Simulation summary

r2SCAN+U gives a neutral O vacancy in Li3Mn2(P2O7)2 (P1) a vacancy-induced Δμ$_{tot}$ of 0.00 μ_B.

r2SCAN+rVV10 predicts that a neutral V$_{\mathrm{Cu}}$ center in NaCuTe (No. 129) has a vacancy-induced Δμ$_{tot}$ of 0.00 μ_B.

r²SCAN predicts that a neutral V$_{\mathrm{Mg}}$ center in Mg$_{3}$Au$_{2}$In (No. 26) has a vacancy-induced Δμ$_{tot}$ of 0.00 μ_B.

r²SCAN gives a neutral V$_{\mathrm{O}}$ center in BaZn$_{2}$O$_{3}$ (No. 71) a vacancy-induced Δμ$_{tot}$ of 0.00 μ_B.

r²SCAN predicts that a neutral V$_{\mathrm{O}}$ center in Sr$_{6}$YRh(BO$_{3}$)$_{6}$ (No. 148) has a vacancy-induced Δμ$_{tot}$ of 0.00 μ_B.

r²SCAN gives a neutral V$_{\mathrm{Ag}}$ center in Ag$_{2}$HgSiSe$_{2}$S$_{2}$ (No. 5) a vacancy-induced Δμ$_{tot}$ of 0.00 μ_B.

r²SCAN gives a neutral V$_{\mathrm{O}}$ center in In$_{2}$TeO$_{6}$ (No. 150) a vacancy-induced Δμ$_{tot}$ of 0.00 μ_B.

r²SCAN predicts that a neutral V$_{\mathrm{O}}$ center in Na$_{5}$H$_{7}$Se$_{4}$O$_{18}$ (No. 2) has a vacancy-induced Δμ$_{tot}$ of 0.00 μ_B.